First-principles data

With optPBE-vdW, we obtain for La₃LuAu₄O₄ in #107 a directional harmonic mean hole mass ⟨1/mh*⟩⁻¹ of 0.395 m₀.

With r2SCAN+D3(BJ)-ATM, we obtain for Ru3As10P2 in P-1 an excess enthalpy over a mechanical mixture of P1̄ RuP₄ and P1̄ RuAs₄ of 23.52 meV/atom.